First-principles data

We ran DFT-r2SCAN on an In atom (neighbours O at 2.11, 2.16, 2.21, 2.24, 2.27 and 2.30 Å; nearest metal Zn at 3.17 Å; 4.74 Å from the defect) at an O vacancy holding one H (charge 0; as H on metal; the missing O was bonded to 3 In and 1 Zn; nearest metals In at 1.8 Å, Zn at 2.1 Å, In at 2.2 Å, In at 2.4 Å and Ga at 3.3 Å) in amorphous indium gallium zinc oxide with an atomic ratio of In:Ga:Zn = 2:1:1 (remark: a learned potential made the glass; it may ionize in a larger cell; this form is never the stable one in HSE06) and found that its Ns↑ − Ns↓ in the atom's PAW sphere is 0.002 electrons, its p-projected spin density integrated over the atomic PAW sphere is -0.001 electrons and its d spin density integrated over the atom's PAW sphere is 0.000 electrons.
We ran r2SCAN + Boltzmann transport with a constant mean free path on BaNiO3-type barium titanium sulfide (r2SCAN structure) (remark: this method missed its lab check; its Fermi surface is small, so slight doping could change this greatly; it has a gap, or nearly one, in some functional, so may be no metal; a component's sign depends on the scattering that is assumed; may not be converged; the bands' parts of the mean Hall coefficient nearly cancel, so unequal scattering could change even its sign) and found that its ordinary low-field Hall coefficient RH for B ∥ a at 295 K (negative for electrons) is -84.7 ×10⁻¹⁰ m³/C, its low-field ordinary RH (295 K, H ∥ c) is 128 ×10⁻¹⁰ m³/C and its 295 K ordinary Hall coeff. (low field, avg. over directions, − for electrons, + for holes) is -14.0 ×10⁻¹⁰ m³/C.
When the gas-phase dissociative electron attachment e⁻ + SiCl(NHMe) → SiCl⁻ + NHMe is calculated with B2GP-PLYP-D3(BJ)//ωB97X-D3(BJ) (remark: not checked against measurements), the 0 K thermochemical limit for the reaction is 3.11 eV.
We ran harmonic transition-state theory on r2SCAN+rVV10//rev-vdW-DF2 on NH2(a) → NH(a) + H(a) on the Si-terminated (112) face of the tetragonal polymorph of MoSi2 (remark: the same calculation in rev-vdW-DF2 missed its lab check on barriers) and found that its log10 kf(200 °C) in s⁻¹ is -4.7, its log10 kf(300 °C) in s⁻¹ is -1.8, its log10 kf(400 °C) in s⁻¹ is 0.3 and its log10 of the reverse rate constant in s⁻¹ at 300 °C, per site at unit coverages is -2.3.
When a Hf-on-Al substitution in aluminum arsenide (AlAs) (charge +1, no free-carrier scattering, 1e20 defects/cm³) is calculated with PBEsol (partly with r2SCAN force constants) + T-matrix and Boltzmann transport (remark: the same calculation in r2SCAN missed its lab check on dopants that give free carriers), the average phonon-defect relaxation rate 1/τ at 0.5 THz, mass mismatch only is 0.091 ns⁻¹, the average phonon-defect relaxation rate 1/τ at 1 THz, mass mismatch only is 2.6 ns⁻¹, the average phonon-defect relaxation rate 1/τ at 1.5 THz, mass mismatch only is 57 ns⁻¹, the average phonon-defect relaxation rate 1/τ at 2 THz, mass mismatch only is 110 ns⁻¹, the average phonon-defect relaxation rate 1/τ at 3 THz, mass mismatch only is 34 ns⁻¹ and the average phonon-defect relaxation rate 1/τ at 4 THz, mass mismatch only is 31 ns⁻¹.
When a C atom (in C7H10Ru; bonded to 3 C and Ru) of the adsorbed product of the step Si-H* + Ru(EtCp)(dmpd) → Si-Ru(EtCp)* + Hdmpd (dmpd = 2,4-dimethylpentadienyl) on silicon (100) surface in the 2×1 reconstruction with one hydrogen atom bonded to each dimer atom (coverage 0.85 per nm²) is calculated with r2SCAN ΔSCF on r2SCAN+rVV10 geometries (remark: not checked against measurements; the product may have lower forms), the initial-state part of the C 1s shift (relative to C bonded to 3 C and Ru in gaseous Ru(EtCp)(dmpd), 1.42, 1.43, 1.50 and 2.23 Å from its heavy neighbours) is 1.16 eV.
When the reaction CO* → C* + O* on Ir(211) is calculated with RPBE//rev-vdW-DF2, the reaction barrier measured from the adsorbed reactant is 2.54 eV and the apparent activation barrier, referenced to the gas-phase reactant is 0.39 eV.
We ran RPBE on an ordered alloy formed by replacing 1 out of every 8 Al atoms with Sc in aluminum nitride (AlN) (P6_3mc, no. 186) (wurtzite structure, neutral Al7ScN8 cell of symmetry P3m1, in shear on (10-10) along [-12-10], other stresses relaxed) and found that its shear component of the Cauchy stress at an imposed shear strain of 21% is 13.0 GPa and its shear component of the Cauchy stress at an imposed shear strain of 24.5% is 12.7 GPa.
When GB diffusion of N in the Σ5 (210)[001] symmetric tilt GB of fcc Rh is calculated with DFT-PBEsol (remark: the same calculation in r2SCAN missed its lab check), the ΔE_sub of N relative to the most stable N state there is 0.61 eV and the excess energy of N on an interstitial site over the most favorable N configuration there is 0.00 eV.
We ran HSE06 at r2SCAN's lattice on a C-on-O substitution complexed with a Lu-on-Hf substitution in baddeleyite-type hafnia (charge 0, at a 3-fold site of O, C1 symmetry) and found that its length of the defect's C-O bond is 1.463 Å.
When the gas-phase reaction Ag(hfac)(CNMe) → Ag(hfac) + CNMe (CNMe: methyl isocyanide, hfac: hexafluoroacetylacetonato) is calculated with a collision-limit estimate on r2SCAN-D4//PBE0-D3(BJ) (remark: not checked against measurements), the log10 k∞ (s⁻¹), upper bound, 200 °C is -1.7, the log10 k∞ (s⁻¹), upper bound, 300 °C is 1.6 and the log10 k∞ (s⁻¹), upper bound, 400 °C is 3.9.
We ran vdW-DF2 on OH adsorption on the pristine TiN(111) slab with Ti termination (coverage 1.08 per nm², intact) (remark: the same calculation in r2SCAN+rVV10 missed its lab check; at best metastable, as a reacted form is lower in r2SCAN+rVV10) and found that its E_slab+ads − E_slab − E_ads,free is -5.52 eV.